chalcopyrite AgInSe2 (space group I-42d), Lu substituting for Ag, 1 in 8; DFT (PBEsol) (remark: doubtful: it includes the strain energy of another functional's geometry); ΔE_sub -1.43 eV